DFT results

formula & system & theory & remark & log10 k_hop, O-O bond passing to a different O pair via the lowest barrier, k in s⁻¹, q = 0, 100 °C & log10 k_hop, O-O bond passing to a different O pair via the lowest barrier, k in s⁻¹, q = 0, 250 °C & log10 k_hop, O-O bond passing to a different O pair via the lowest barrier, k in s⁻¹, q = 0, 400 °C \\
\hline
oxygen interstitial in melt-quenched amorphous InGaZnO4 (270 K/ps) & site-averaged value & DD-PBE0 + transition-state theory with r²SCAN prefactors & a learned potential made the glass; not checked against measurements; it may sooner change its charge at most sites; a lower hop is often missed & -7.0 & -1.3 & 1.9 \\